DFT results

| Formula | Space group | Method | Remark | Result |
|---|---|---|---|---|
| Rb2SrMgBi2 | Pmc21 | r²SCAN+rVV10 | - | calculated least direct gap 0.49 eV; calculated band gap with spin-orbit coupling 0.09 eV |
| CsS2AtO8 | C2/m | r2SCAN meta-GGA | - | electron density of states mass 2.2 m_e; effective density of conduction states at 300 K 8e+19 per cm³; distance to the next conduction band 0.60 eV; hole mass 8.0 m_e; hole density of states mass 11 m_e; effective density of valence states at 300 K 9.5e+20 per cm³ |
| Hf3TiPt2N | Immm | r2SCAN meta-GGA | - | interband ε2 (0.5 eV) 25; interband ε2 (0.75 eV) 33; interband ε2 (1 eV) 34; interband ε2 (1.25 eV) 34; interband ε2 (1.5 eV) 26; interband ε2 (2 eV) 20 |
| Tl2UF8 | I4/mmm | HSE06 hybrid DFT | - | calculated least direct gap 2.79 eV; calculated band gap with spin-orbit coupling 2.49 eV; calculated least direct gap with spin-orbit coupling 2.59 eV |
| CsKPbCl6 | P312 | r²SCAN+rVV10 shifted to the HSE06 gap | - | onset of direct absorption at 1 per μm 3.21 eV; calculated onset above band gap 0.17 eV; onset of direct absorption at 10 per μm 3.47 eV; direct absorption at 589 nm 0.00 per μm; efficiency of an ideal solar cell 0.5 μm thick by direct absorption 2.7 % |
| KIrCl2F4 | P42/mcm | r2SCAN meta-GGA | - | electrons per atom (filled shells, K 3p) 6.0; band centre from the valence band top (filled shells, K 3p) -11.75 eV; electrons per atom (filled shells, Ir 5d) 6.3; band centre from the valence band top (filled shells, Ir 5d) -4.37 eV; electrons per atom (filled shells, Cl 3p) 5.3; band centre from the valence band top (filled shells, Cl 3p) -2.29 eV |
| Ti2RhIn | P4/mmm | r2SCAN meta-GGA | metallic, and in good metals electrons carry most of the heat | bulk over shear modulus 1.87; longitudinal sound speed 5.42 km/s; transverse sound speed 3.03 km/s; mean sound speed 3.37 km/s; Debye temperature 390 K; minimum lattice thermal conductivity 0.96 W/(m K) |
| IrBrCl6 | C2/c | r²SCAN+rVV10 | - | electron density of states mass 19 m_e; effective density of conduction states at 300 K 2e+21 per cm³; distance to the next conduction band of its spin 0.00 eV; hole mass 3.9 m_e; hole density of states mass 5.9 m_e; effective density of valence states at 300 K 3.6e+20 per cm³ |